Computed values

Formula	System	Functional	Remark	Result
the reaction Mo(CH2CHCH2)* → Mo(CH2CHCH)* + H* on Mo(110)	-	RPBE//rev-vdW-DF2	this method puts whole depositions too far uphill	energy of reaction with all species adsorbed separately -0.24 eV
H-transfer step from adsorbed CH$_{3}$CH(CH$_{3}$)CHC(CH$_{3}$)CH$_{3}$ to the Ru(10-11) surface, CH$_{3}$CH(CH$_{3}$)CHC(CH$_{3}$)CH$_{3}$* → CH$_{3}$C(CH$_{3}$)CHC(CH$_{3}$)CH$_{3}$* + H*	-	optB88-vdW//rev-vdW-DF2	not checked against measurements	energy of reaction with all species adsorbed separately -0.36 eV
amorphous SiO2 with 4.1 OH per nm²	reaction [C2H3O2]* + Hf(NMe2)4 → NMe2* + [C2H3O2]Hf(NMe2)3 (Hf(NMe2)4 = tetrakis(dimethylamido)hafnium) at a full inhibitor layer of acetic acid (bound by AcOH + OH* → C2H3O2* + H2O; 3.4 per nm²), less one molecule per cell,, 1.45 nm² cell	ωB97M-V//r2SCAN+rVV10	not checked against measurements; one patch of a glass that a learned potential made; the slab has a lower form	reaction energy to the adsorbed products, relative to the separated reactants -1.69 eV; E(separated products) − E(separated reactants) -0.67 eV